Within DFT (r2SCAN), CsCl-type RuSi [Pm-3m, cubic] (+3.38% shear strain between [110] and [001]) is found to have a softest optical mode frequency at q = 0 (negative if unstable) of 196.0 1/cm.
the barium strontium silver phosphide BaSrAg2P2 [P-3m1, trigonal] (-1.2% biaxial strain in the (0001) plane) was studied in DFT (PBEsol), where its softest optical mode frequency at q = 0 (negative if unstable) equals 78.23 1/cm.
Within PET-OMAD-S (machine-learned potential), Y2RuP [Amm2] is found to have a softest optical mode frequency at q = 0 (negative if unstable) of 120.9 1/cm.
intermetallic HfWSn [I4/mmm, tetragonal] was studied in DFT (PBEsol), where its softest optical mode frequency at q = 0 (negative if unstable) equals 66.08 1/cm.
Within DFT-LDA, the titanium aluminum oxide Ti6Al2O [Fm-3m, cubic] is found to have a softest optical mode frequency at q = 0 (negative if unstable) of 173.0 1/cm.
Within DFT (PBEsol), the indium aluminum arsenide InAl3As4 [P-43m, cubic] (+0.8% uniaxial strain along [001]) is found to have a softest optical mode frequency at q = 0 (negative if unstable) of 65.89 1/cm, an orientation-averaged phonon thermal conductivity at room temperature of 23.16 W m-1 K-1, a phonon thermal conductivity perpendicular to the c-axis at room temperature of 23.11 W m-1 K-1, a κ_L along the c axis at room temperature of 23.25 W m-1 K-1 and an average lattice thermal conductivity of the isotopically pure crystal at room temperature of 23.20 W m-1 K-1.
Within DFT (r2SCAN), SnHg4Se2Te3 [Cm, monoclinic] is found to have a softest optical mode frequency at q = 0 (negative if unstable) of -37.95 1/cm.
BeAg2GeTe3Se [P1, triclinic] (+1.5% biaxial strain in the (001) plane) was studied in hybrid DFT (HSE06), where its softest optical mode frequency at q = 0 (negative if unstable) equals 30.55 1/cm.